With DD-PBE0 on HSE06 geometries, we obtain for a Sb–vacancy defect pair (Sb_Si–V_Si) in silicon (charge 0, spin 1/2, about Cs symmetry, nucleus: Sb with 3 Si at 2.57 to 2.59 Å, part of the defect, 3.58 Å from the atom with the most spin) (remark: the ground state is unsure) a ¹²¹Sb nuclear quadrupole coupling constant of 177 MHz and an atomic spin population (Voronoi partitioning) of 0.022 electrons.

Calculations on a substitutional Sb impurity at the Ga site in gallium(III) nitride (charge +1, spin 1/2, about C3v symmetry, nucleus: Sb with 4 N at 2.07 to 2.12 Å, part of the defect, 2.12 Å from the atom with the most spin) with r2SCAN on HSE06 geometries yield a ¹²¹Sb nuclear quadrupole coupling constant of -13.3 MHz and an atomic spin population (Voronoi partitioning) of 0.192 electrons.

Calculations on Sb on N's site in beta-Si3N4 (space group P63/m) (charge -1, spin 1/2, on the N site with 3 Si at a mean 1.74 Å, about Cs symmetry, nucleus: Sb with 3 Si at 2.36 to 2.39 Å, part of the defect, 2.36 Å from the atom with the most spin) with PBEsol on HSE06 geometries (remark: this charge is never the stable one) yield a ¹²¹Sb nuclear quadrupole coupling constant of 349 MHz and an atomic spin population (Voronoi partitioning) of 0.007 electrons.

Calculations on a substitutional Sb impurity at the Al site in corundum (aluminium oxide) (charge -1, spin 1/2, about C3 symmetry, nucleus: Sb with 3 O at 2.08 Å, part of the defect and with the most spin) with r2SCAN on HSE06 geometries yield a ¹²¹Sb nuclear quadrupole coupling constant of 981 MHz and an atomic spin population (Voronoi partitioning) of 0.536 electrons.